First-principles data

Mn3Se4 [P6_3/m], ISPIN = 1 | GGA-PBEsol | density of states within about 0.4 eV of the Fermi level 1.007 states/eV per atom | energy relative to the ferromagnetic start 186.0 meV per Mn atom